DFT results

Q: What does r2SCAN give for N-doped amorphous Ga-Zn-O (one N_O, Ga:Zn = 5:1) (at an O site originally bonded to Ga at 1.84 Å, Ga at 1.86 Å, Zn at 2.03 Å, Fermi level at the conduction band minimum, against ½N2 and ½O2) (remark: a learned potential made the glass; not checked against measurements, and a related check on crystals missed; a single hole may be bound too weakly; one site in one model)?
A: The formation energy of the defect in the 0 charge state is 4.49 eV.

Task: estimate the r2SCAN on r2SCAN+rVV10 geometries result for a Cl atom (bonded to 3 Rh of the surface) of the adsorbed product of the step MoCl5 → MoCl4* + Cl* on adsorbate-free Rh (111) facet (coverage 1.01 per nm²) (remark: the product may have lower forms).
Answer: Bader charge on Cl in the ground state -0.40 e, final-state Bader charge of Cl, including the core-hole charge 0.00 e and adsorbate Bader electron gain in the core-hole state (overstates charge transfer) 0.68

Task: estimate the DD-PBE0 result for a peroxide defect formed by hole self-trapping (charge state +2) in amorphous In-Ga-Zn-O (In:Ga:Zn = 1:3:6) (on atoms within a few Å of an O site at the top of the valence band, originally bonded to Zn at 1.87 Å, Zn at 1.91 Å, Zn at 1.92 Å) (remark: a learned potential made the glass; not checked against measurements, and a related check on crystals missed; one site in one model).
Answer: transition level ε(+2/0) measured down from the CBM 2.59 eV and transition level ε(+2/0) measured from the VBM 0.84 eV

Task: estimate the ωB97M-V/C-PCM//B3LYP-D4 result for Ge-H bond oxidation by H2O2 in water (SiGe cluster model Ge(SiH3)2F-H) (3 further explicit waters, etchant at 1 mol/L, multistep oxidation) (remark: this method missed its lab check).
Answer: Gibbs energy change ΔG for forming the prereaction complex from the separated reactants at 25 °C 21.0 kJ/mol, free energy of TS1 with respect to the isolated reactants at 25 °C (Ge–O formation with 2 H transfers) 75.2 kJ/mol, Gibbs free energy change for forming the intermediate adduct from the separated reactants at 25 °C 73.5 kJ/mol and ΔG of the product complex vs. separated reactants (25 °C) -352.7 kJ/mol

Q: What does harmonic transition-state theory on rev-vdW-DF2 give for the loss of one F atom from adsorbed SiF4 to the Ir(211) surface, leaving SiF3* and F* (remark: this method missed its lab check on barriers)?
A: The base-10 logarithm of the forward reaction rate constant in s⁻¹ at 200 °C is 4.4, the base-10 logarithm of the forward reaction rate constant in s⁻¹ at 300 °C is 5.7, the base-10 logarithm of the forward reaction rate constant in s⁻¹ at 400 °C is 6.6, the log10(k_rev/s⁻¹) at 300 °C, per site at unit coverages is 4.1 and the base-10 logarithm of the reactive sticking coefficient at 300 °C is -7.3.

Q: What does detailed balance with unit sticking on rev-vdW-DF2 give for adsorbed CH3OH on silicon-terminated MoSi2(10-11) (hexagonal polymorph) (remark: this method missed its lab check on binding energies)?
A: The log10(kd/s⁻¹) for desorption at 200 °C is 10.4, the log10(kd/s⁻¹) for desorption at 300 °C is 11.4 and the log10(kd/s⁻¹) for desorption at 400 °C is 12.1.

Task: estimate the HSE06+rVV10 on r2SCAN+rVV10 geometries result for Re adatom on a free-standing 1H-MoS2 monolayer with a nearest-neighbour S divacancy in the top layer (where it lands from above, in a periodic sheet of 79 atoms).
Answer: E_HOMO vs. vacuum level on the side with the atom -5.69 eV and LUMO level, with the atom-side vacuum level as zero -4.58 eV

Task: estimate the scalar-relativistic PBE0 result for an isolated pair of neutral Nb and Os atoms (lowest electronic state found, head-on collision, by centre-of-mass energy) (remark: not checked against measurements).
Answer: closest-approach distance at 300 eV 0.942 angstrom, closest-approach distance at 1000 eV 0.714 angstrom and closest-approach distance at 3000 eV 0.525 angstrom

Task: estimate the r2SCAN result for an O atom (neighbours Ga at 1.86 Å (which has 4 O), Ga at 1.88 Å (5 O), Ga at 2.10 Å (5 O)) in amorphous ternary oxide containing indium and gallium in a mole ratio of 1 to 5 (defect-free, quenched sample 2) (remark: not checked against measurements; a learned potential made the glass).
Answer: initial-state contribution to the O 1s binding energy shift from the average over O atoms in the defect-free film -0.11 eV

Task: estimate the rev-vdW-DF2 result for *SiClF → *SiCl + *F on the Ni/Si-terminated NiSi(111) facet (remark: the surface itself rearranges).
Answer: F-Si bond length in the transition state (breaking bond) 1.74 angstrom, imaginary frequency of the transition state (magnitude, rigid slab) 52 1/cm, net adsorbate charge at the transition state from Bader analysis -0.29 e and zero-point energy contribution to the forward activation barrier -0.02 eV

Task: estimate the r2SCAN+rVV10 result for vacancy-compensated ZrO2:La (space group P42/nmc, 6.25 at.% La on a cation basis, 1.56% of O sites empty, dopants successively filling neighboring cation planes ⊥ b of the polar phase) (stress-free, Zr30La2O63 cell) (remark: not checked against measurements).
Answer: shortest cell edge in the pseudocubic setting 5.125 angstrom, intermediate-length cell edge in the pseudocubic setting 5.128 angstrom and max(apc, bpc, cpc) 5.203 angstrom

Task: estimate the RPBE//r2SCAN+rVV10 result for the reaction CBr4(g) → CBr3* + Br* (dissociative adsorption; CBr3 goes to the P atom and Br to the In atom) at two top atoms that surface each other across a trough (bare In and bare P) on clean InP(110) (1.47 nm² cell) (remark: r2SCAN+rVV10 missed its lab check on barriers; its electronic state is in doubt; other bonds change too).
Answer: reverse barrier 1.54 eV